Ru<sub>3</sub>PtGeSi<sub>3</sub> in #6, with the lattice vectors of PtNi<sub>3</sub>GeSi<sub>3</sub>; DFT (PBE); calculated E<sub>g</sub>: 0.0 eV
ordered In<sub>0.5</sub>Ga<sub>0.5</sub>P<sub>0.5</sub>As<sub>0.5</sub> in #160; GFN1-xTB (tight binding) (remark: without LO-TO splitting); highest Γ-point phonon frequency: 318 cm⁻¹
Ga<sub>2</sub>SiTe in #156, +2% equibiaxial strain in (0001), other strain components zero; PBE+D3(BJ) (remark: without LO-TO splitting); highest Γ-point phonon frequency: 354 cm⁻¹
TiSiN2O in Cc; DFT (PBEsol); calculated E<sub>g</sub>: 2.5 eV